Computed values

- pristine (-111) facet of m-HfO2, surface Hf atom (bonded to 6 O, and to F of the adsorbate; 1.2 Å below the adsorbate-free surface's top heavy atom) beside intact adsorbed SF6, areal coverage of 0.76 per square nanometer: r2SCAN on r2SCAN+rVV10 geometries Bader atomic charge q(Hf) in the electronic ground state 2.63 e, net Bader charge of the core-ionized hafnium atom, core-hole charge included 2.77 e
- hexagonal Ru (elemental ruthenium) (space group P6_3/mmc), step running along [-12-10] that results from misorientation towards (0001) on the (10-11) surface, monolayer-high step on the unreconstructed (10-12) vicinal surface, 6.0 Å wide terraces with closely spaced top two planes, edge termination second lowest in PBEsol energy, with 7-fold coordinated Ru as its least coordinated atom: RPBE on rescaled PBEsol geometries (remark: the same calculation in r2SCAN+rVV10 missed its lab check; depends on the convention for the terraces' area, here their perpendicular projection) step formation energy E_step per unit cell along the step 388 meV, step line energy 142.4 meV/Å
- a-SiO2 (4.1 F/nm²), O atom (in Cl3MoO; bonded to Mo) of reacted MoOCl4 (split into Cl3MoO (on O) and Cl (on Si)), areal coverage of 0.69 per square nanometer: PBEsol ΔSCF on r2SCAN+rVV10 geometries (remark: its lab check passed, but had no case like this; one small patch, and a learned potential made the glass; the surface is metastable, as it has a lower form; other products may be lower) binding energy Eb of the oxygen 1s level with respect to the vacuum level of the surface without adsorbates (calibrated to one measured line) 538.37 eV, O 1s chemical shift referenced to the substrate's own O 1s line -0.40 eV
- N_O in low-density a-InGaZnO4 (4.75 g/cm³), original O-site coordination: 1 Ga + 2 In at 1.83, 2.10 and 2.21 Å, respectively: HSE06 (relaxed in HSE06) (remark: a learned potential made the glass; not checked against measurements, and a related check on crystals missed; one site in one model) reaction energy ΔE for V_O (charge 0) + ½N2 → filled site (charge -1) with EF at the conduction band minimum (negative if favourable) 0.92 eV, reaction energy ΔE for V_O (charge +2) + ½N2 → filled site (charge -1) with EF at the conduction band minimum (negative if favourable) -0.68 eV
- surface step MoBr* + H* → Mo* + HBr* on a Mo(110) surface: RPBE//rev-vdW-DF2 (remark: only an estimate, as no saddle converged; the top lies below the separated reactants or products) activation barrier from reactants adsorbed at infinite separation 1.86 eV
- slab model of the orthorhombic Pca21 ZrO2 (101) surface (free-standing, 8 cation layers), c is the polar axis, no adsorbates, in-plane lattice allowed to relax, areas and surface polarity labels refer to the as-cut slab: r2SCAN+rVV10 (remark: not checked against measurements; the film left that phase as it relaxed, and what it became depends on the search) ⟨q_Bader⟩ of cations in cation layer 7 (numbered from the surface that P points to) 2.66 e, ⟨q_Bader⟩ of cations in cation layer 8 (numbered from the surface that P points to) 2.62 e
- Si(OH)2F-OSi(OH)3 (solvent: water), unreacted, with the bond to be attacked shown as a dash: ωB97M-V/SMD//B3LYP-D4 Si–O(leaving group) Wiberg bond index 0.73, IAO atomic charge at the Si centre 2.04 e, IAO charge on the leaving O -1.03 e, ε_HOMO -11.588 eV, LUMO energy (may be a diffuse state) 0.460 eV
- HfSi (space group Pnma), (001) surface, outer planes as cut: Hf/Si/Si/Hf at depths of 0.0/0.1/1.2/1.3 Å, axes: 6.9 × 3.8 × 5.2 Å: RPBE//rev-vdW-DF2 (remark: not checked against measurements) electron work function 3.68 eV
- H-passivated Si(100)-2×1 with each dimer atom bonded to one H, reaction SnCl4 → SnCl3* + Cl* (opening one of the surface's Si-Si bonds), surface cell area 1.18 nm²: rev-vdW-DF2//r2SCAN+rVV10 (remark: not checked against measurements; other bonds change too) energy change of reaction from isolated reactants to adsorbed products -0.96 eV
- H-terminated Si(001)-(2×1) with one monolayer of Ge on top, bare only at the reaction site, reaction Cl* + H* → HCl(g) (recombinative desorption) with one atom from each of two neighbouring top atoms that aren't dimerised (GeH-Cl and GeH-H), 2.36 nm² supercell: r2SCAN+rVV10 zero-point energy correction to the reaction energy to the separated products -0.06 eV
- isolated system of one neutral zirconium atom and one neutral molybdenum atom, lowest-energy state found, with respect to the isolated atoms: scalar-relativistic r2SCAN (remark: not checked against measurements; r2SCAN's free Zr atom has a configuration that isn't the lowest in CCSD(T)) pair potential V(r) at r = 1 Å 183.9 eV, pair potential V(r) at r = 1.1 Å 110.6 eV, pair potential V(r) at r = 1.2 Å 66.10 eV, pair potential V(r) at r = 1.3 Å 38.63 eV, pair potential V(r) at r = 1.4 Å 21.55 eV, pair potential V(r) at r = 1.5 Å 11.04 eV
- gaseous GaBr3(py)⁻, doublet, anion of: tribromo(pyridine)gallium: ωB97X-D3(BJ) zero-point energy 2.469 eV